* amorphous SiO2 with 1.4 free OH per nm², etch step (*O)SiF3 + HF(g) → *OH + SiF4(g) (HF breaking the last Si-O back bond, with a neighbouring group of the surface as the proton's relay; once the site has reacted with 2 HF), at the Si that starts bonded to F at 1.56, F at 1.57, F at 1.58 and O at 1.59 Å, whose 1.59 Å bond breaks, 1.45 nm² cell: transition-state theory on HSE06-D3(BJ)//r2SCAN+rVV10 (remark: r2SCAN+rVV10 missed its lab check on barriers; a lower path may exist; one patch of a glass that a learned potential made; one site of one small amorphous model; the surface is metastable, as it has a lower form) log10 of the rate of crossing the barrier in s⁻¹ (from the gas at 1 Torr, per free site, 25 °C) -24.5, log10 of the rate of crossing the barrier in s⁻¹ (from the gas at 1 Torr, per free site, 250 °C) -13.0, log10 of the rate of crossing the barrier in s⁻¹ (from the gas at 1 Torr, per free site, 600 °C) -6.9, log10 of the rate constant of crossing the barrier in s⁻¹ (from the adsorbed state, 25 °C) -20.9, log10 of the rate constant of crossing the barrier in s⁻¹ (from the adsorbed state, 250 °C) -6.8, log10 of the rate constant of crossing the barrier in s⁻¹ (from the adsorbed state, 600 °C) 0.7
* dissociative ionization of gaseous CHCl2I into CCl2I + H⁺ + 2 e⁻ by electron impact: r2SCAN-D4//ωB97X-D3(BJ) thermochemical threshold energy at 0 K 17.26 eV
* reaction Co(CH3CH(CH2)CH3)(tmeda)Cl* + H* → Co(tmeda)Cl* + CH3CH(CH3)CH3* on Al/Co-terminated CoAl(110), tmeda: tetramethylethylenediamine: rev-vdW-DF2 (remark: this method puts whole depositions too far uphill; a bond is so stretched that an adsorbate may be little more than its pieces) reaction energy (each species adsorbed separately) -0.48 eV
* Ti dopant on the Hf site at the 180° (100) domain wall in orthorhombic Pca2_1 Hf0.5Zr0.5O2, with the tetragonal pattern reversed and the polar layers in register, cations ordered in planes that alternate along c, charge 0, defect at (0, 0, 0) of the non-polar parent's cell, one defect per 51 Å² of wall, wall moving with oxygen crossing the cation plane: PBEsol on r2SCAN+rVV10 geometries (remark: not checked against measurements; the wall slides freely from some places) highest overall climb for the wall to pass the defect (easier direction) 0.239 eV, highest overall climb for the wall to pass the defect (harder direction) 0.249 eV